DFT results

With PBEsol, we obtain for BCo2 [#140] a magnetic moment per atom of 0.6 μ_B/atom. Measurements on it find a saturation moment per atom of 0.507 μB (Al2Cu type, bulk magnetic measurements).
With BLYP, we obtain for the (110) surface of AlCoFe2 [#123] (slab thickness = 7.7 Å) a magnetic moment per atom of 1.5 μ_B/atom.
Calculations on NaTiWO4 [P3m1] with PBE+D3(BJ) yield a magnetic moment per atom of 0.1 μ_B/atom.
Calculations on a sheet of SeTeV [#164] (3L) with PBE+D3(BJ) yield a magnetic moment per atom of 0.3 μ_B/atom.